DFT results

At the DFT (r2SCAN) level, RuNi₃Sc₂ (space group R3̄m) shows an electrons per atom (filled shells, Sc 3d) of 1.9, a band centre from the Fermi level (filled shells, Sc 3d) of -2.30 eV, an electrons per atom (filled shells, Ni 3d) of 8.8, a band centre from the Fermi level (filled shells, Ni 3d) of -2.15 eV, an electrons per atom (filled shells, Ru 4d) of 7.6 and a band centre from the Fermi level (filled shells, Ru 4d) of -2.53 eV.

According to DFT (r2SCAN), Ga₅Ba₅Si (space group P6̄m2) has an electrons per atom (filled shells, Ba 5p) of 5.9, a band centre from the Fermi level (filled shells, Ba 5p) of -14.18 eV, an electrons per atom (filled shells, Ga 4s) of 1.2, a band centre from the Fermi level (filled shells, Ga 4s) of -6.01 eV, an electrons per atom (filled shells, Ga 4p) of 2.6 and a band centre from the Fermi level (filled shells, Ga 4p) of -2.50 eV.

According to r2SCAN+rVV10, TaMnSe₄ (space group P2/m) has an electrons per atom (filled shells, Mn 3d) of 5.3, a band centre from the Fermi level (filled shells, Mn 3d) of -3.61 eV, an electrons per atom (filled shells, Ta 5d) of 3.6, an electrons per atom (filled shells, Se 4p) of 4.5 and a band centre from the Fermi level (filled shells, Se 4p) of -3.30 eV.

According to DFT (r2SCAN), NaLuC₂O₆ (space group C2/c) has an electrons per atom (filled shells, O 2p) of 4.8 and a band centre from the valence band top (filled shells, O 2p) of -3.11 eV.

According to DFT (r2SCAN), Cu3Ag3Zn2 (space group Amm2) has an electrons per atom (filled shells, Cu 3d) of 9.8, a band centre from the Fermi level (filled shells, Cu 3d) of -2.82 eV, an electrons per atom (filled shells, Ag 4d) of 9.9, a band centre from the Fermi level (filled shells, Ag 4d) of -5.37 eV, an electrons per atom (filled shells, Zn 3d) of 10 and a band centre from the Fermi level (filled shells, Zn 3d) of -7.68 eV.

According to DFT (r2SCAN), La2Ag2SnSi (space group P3m1) has an electrons per atom (filled shells, La 5d) of 2.1, a band centre from the Fermi level (filled shells, La 5d) of -2.53 eV, an electrons per atom (filled shells, La 4f) of 0.2, a band centre from the Fermi level (filled shells, La 4f) of -1.82 eV, an electrons per atom (filled shells, Ag 4d) of 9.7 and a band centre from the Fermi level (filled shells, Ag 4d) of -5.43 eV.

At the DFT (r2SCAN) level, Fe₄WSc (space group F4̄3m) shows an electrons per atom (filled shells, Sc 3d) of 2.0, a band centre from the Fermi level (filled shells, Sc 3d) of -2.31 eV, an electrons per atom (filled shells, W 5d) of 5.0, a band centre from the Fermi level (filled shells, W 5d) of -2.61 eV, an electrons per atom (filled shells, Fe 3d) of 6.8 and a band centre from the Fermi level (filled shells, Fe 3d) of -2.66 eV.

According to r2SCAN+U, NiPb₂Rb₃F₉ (space group P3̄m1) has an electrons per atom (filled shells, Ni 3d) of 8.1, a band centre from the valence band top (filled shells, Ni 3d) of -2.19 eV, an electrons per atom (filled shells, F 2p) of 5.7 and a band centre from the valence band top (filled shells, F 2p) of -3.44 eV.

At the DFT (r2SCAN) level, AgPd₂Sr₅ (space group I4/mcm) shows an electrons per atom (filled shells, Pd 4d) of 9.7, a band centre from the Fermi level (filled shells, Pd 4d) of -2.80 eV, an electrons per atom (filled shells, Ag 4d) of 9.9 and a band centre from the Fermi level (filled shells, Ag 4d) of -4.74 eV.

According to DFT (r2SCAN), ordered La₃In₀.₇₅Al₀.₂₅ (space group P4/mmm) has an electrons per atom (filled shells, La 5d) of 2.3, a band centre from the Fermi level (filled shells, La 5d) of -1.05 eV, an electrons per atom (filled shells, La 4f) of 0.1, a band centre from the Fermi level (filled shells, La 4f) of -0.75 eV, an electrons per atom (filled shells, In 5s) of 1.2 and a band centre from the Fermi level (filled shells, In 5s) of -5.17 eV.

According to r2SCAN+U, RbLaPuCl6 (space group P-31c) has an electrons per atom (filled shells, Rb 4p) of 6.0, a band centre from the valence band top (filled shells, Rb 4p) of -12.79 eV, an electrons per atom (filled shells, La 5d) of 1.2, a band centre from the valence band top (filled shells, La 5d) of -5.95 eV, an electrons per atom (filled shells, La 4f) of 0.2 and a band centre from the valence band top (filled shells, La 4f) of -4.53 eV.

According to DFT (r2SCAN), Ir₂Ca₃As₃ (space group Cmcm) has an electrons per atom (filled shells, Ir 5d) of 8.3, a band centre from the Fermi level (filled shells, Ir 5d) of -2.78 eV, an electrons per atom (filled shells, As 4s) of 1.7, a band centre from the Fermi level (filled shells, As 4s) of -11.61 eV, an electrons per atom (filled shells, As 4p) of 4.0 and a band centre from the Fermi level (filled shells, As 4p) of -3.72 eV.